AgPd2Mg7 (space group P3m1) by r²SCAN → absorptive part of the interband relative permittivity at 3 eV 5.6, absorptive part of the interband relative permittivity at 5 eV 1.9
In3Ag2Sr2 (space group C2/m) by r²SCAN → absorptive part of the interband relative permittivity at 3 eV 8.3, absorptive part of the interband relative permittivity at 5 eV 3.2
Ba2PtGe (space group Amm2) by r²SCAN → absorptive part of the interband relative permittivity at 3 eV 11, absorptive part of the interband relative permittivity at 5 eV 7.3
La6P2NS3 (space group C2/m) by r2SCAN+rVV10 → absorptive part of the interband relative permittivity at 0.5 eV 36, absorptive part of the interband relative permittivity at 0.75 eV 11, absorptive part of the interband relative permittivity at 1 eV 4.2, absorptive part of the interband relative permittivity at 1.25 eV 2.2, absorptive part of the interband relative permittivity at 1.5 eV 1.3, absorptive part of the interband relative permittivity at 2 eV 0.62
InZnAg6 (space group P4/mmm) by r²SCAN → absorptive part of the interband relative permittivity at 3 eV 3.7, absorptive part of the interband relative permittivity at 5 eV 3.5
Nb2IrSi2 (space group P4/mbm) by r²SCAN → absorptive part of the interband relative permittivity at 3 eV 19, absorptive part of the interband relative permittivity at 5 eV 10
Sn2Pd3RhLa2 (space group P3m1) by r²SCAN → absorptive part of the interband relative permittivity at 3 eV 9.2, absorptive part of the interband relative permittivity at 5 eV 8.1
Sn2Pd2Mg (space group Pmmn) by r²SCAN → absorptive part of the interband relative permittivity at 0.5 eV 41, absorptive part of the interband relative permittivity at 0.75 eV 37, absorptive part of the interband relative permittivity at 1 eV 27, absorptive part of the interband relative permittivity at 1.25 eV 25, absorptive part of the interband relative permittivity at 1.5 eV 25, absorptive part of the interband relative permittivity at 2 eV 18
LaPtGaSi (space group Cmcm) by r²SCAN → absorptive part of the interband relative permittivity at 0.5 eV 22, absorptive part of the interband relative permittivity at 0.75 eV 24, absorptive part of the interband relative permittivity at 1 eV 23, absorptive part of the interband relative permittivity at 1.25 eV 21, absorptive part of the interband relative permittivity at 1.5 eV 18, absorptive part of the interband relative permittivity at 2 eV 15
Pt6La2Si (space group P-3m1) by r²SCAN → absorptive part of the interband relative permittivity at 3 eV 16, absorptive part of the interband relative permittivity at 5 eV 9.7
AsTeO5 (space group C2/c) by r²SCAN → absorptive part of the interband relative permittivity at 0.5 eV 15, absorptive part of the interband relative permittivity at 0.75 eV 7.8, absorptive part of the interband relative permittivity at 1 eV 2.3, absorptive part of the interband relative permittivity at 1.25 eV 1.1, absorptive part of the interband relative permittivity at 1.5 eV 0.69, absorptive part of the interband relative permittivity at 2 eV 0.52
ZnIr2CaSi (space group P4/nmm) by r²SCAN → absorptive part of the interband relative permittivity at 0.5 eV 31, absorptive part of the interband relative permittivity at 0.75 eV 42, absorptive part of the interband relative permittivity at 1 eV 39, absorptive part of the interband relative permittivity at 1.25 eV 31, absorptive part of the interband relative permittivity at 1.5 eV 26, absorptive part of the interband relative permittivity at 2 eV 22
Hf2S (space group P-3m1) by r²SCAN → absorptive part of the interband relative permittivity at 3 eV 14, absorptive part of the interband relative permittivity at 5 eV 9.7
MnCr5Si2 (space group P-4m2) by r²SCAN → absorptive part of the interband relative permittivity at 0.5 eV 49, absorptive part of the interband relative permittivity at 0.75 eV 43, absorptive part of the interband relative permittivity at 1 eV 38, absorptive part of the interband relative permittivity at 1.25 eV 39, absorptive part of the interband relative permittivity at 1.5 eV 36, absorptive part of the interband relative permittivity at 2 eV 32
CoTbSi2 (space group Cmcm) by r²SCAN → absorptive part of the interband relative permittivity at 3 eV 12, absorptive part of the interband relative permittivity at 5 eV 9.7
In2Ta3S6 (space group R32) by r²SCAN → absorptive part of the interband relative permittivity at 0.5 eV 1.7, absorptive part of the interband relative permittivity at 0.75 eV 1.1, absorptive part of the interband relative permittivity at 1 eV 0.80, absorptive part of the interband relative permittivity at 1.25 eV 1.6, absorptive part of the interband relative permittivity at 1.5 eV 5.3, absorptive part of the interband relative permittivity at 2 eV 8.0